Computed values

Calculations on a free-standing (001) film of 6 cation layers cut from monoclinic (P21/c) HfO2 (2×1 cell, bare, doped with 1 Si for Hf per 53 Å² cell, dopants in the outermost cation layer) with r2SCAN on r2SCAN+rVV10 geometries (remark: not checked against measurements; includes a lasting rearrangement of the host) yield an energy to dissolve Si, consuming low cristobalite and producing monoclinic HfO2 of -0.343 eV per Si and a doping-induced change in the vacuum level difference (dopant-side surface minus opposite surface) of 0.85 eV.